[DFT-r2SCAN] SrCaCuGeSi₂ [No. 69]: unscreened plasma energy of free electrons = 1.91 eV, least unscreened plasma energy over polarisations = 1.47 eV, lowest plasmon = 13.53 eV, sunlight absorbed by an opaque piece = 58 %, daylight through a 10 nm film = 26 %, width of hyperbolic range = 0.00 eV
[DFT-r2SCAN] LiPt2CdH [P4/mmm]: mean Bader charge (Li) = 0.87 e, mean Bader charge (Pt) = -0.62 e, mean Bader charge (Cd) = 0.46 e, mean Bader charge (H) = -0.09 e
[DFT-HSE06] CaF [P4/nmm]: computed band gap = 0.00 eV
[r2SCAN+U] Ca₂AgCuF₈ [No. 2]: site moments (Ag) = 0.58 μB, site moments (Cu) = -0.79 μB